formula	system	functional	remark	Bader charge of the reacting O atom at the transition state [e]	Bader charge of the reacting H atom at the transition state [e]	Bader charge of the reacting Hf atom at the transition state [e]	Bader charge of the reacting Cl atom at the transition state [e]
amorphous SiO2 with 4.1 OH per nm²	reaction O-H* + HfCl4 → O-HfCl3* + HCl at a full inhibitor layer of trimethoxy(phenyl)silane (bound by SiPh(OMe)3 + H* → SiC8H11O2* + CH4O; 2.1 per nm²), less one molecule per cell,, 1.45 nm² cell	r2SCAN+rVV10	one patch of a glass that a learned potential made; the reference layer relaxed to a lower form; the slab has a lower form	-1.49	0.46	2.56	-0.49